ωB97M-V/SMD//B3LYP-D4 predicts that the third transition state in the aqueous cleavage of the Al-N bond of Al(OH)2(H2O)-NHAl(OH)2(H2O) (a cluster model of AlN) by H2O2 (keeping its O-O bond) (3 further explicit waters, etchant at 1 mol/L, a path on which the metal first binds the new group; at this point: Al-N breaks and H transfer) has an Al-N Wiberg bond order (bond to the leaving group) of 0.10, an IAO partial charge of the central Al of 1.51 e and a net atomic charge of the leaving N from IAO population analysis of -1.08 e.
ωB97M-V/SMD//B3LYP-D4 predicts that the intermediate in the aqueous cleavage of the Al-N bond of Al(OH)2(H2O)-NHAl(OH)2(H2O) (a cluster model of AlN) by NH2OH (by its O) (3 further explicit waters, etchant at 1 mol/L, a path on which the metal first binds the new group; at this point: with the bond whole and a new group other than water on the metal) has an Al-N Wiberg bond order (bond to the leaving group) of 0.43, an IAO partial charge of the central Al of 1.45 e and a net atomic charge of the leaving N from IAO population analysis of -1.05 e.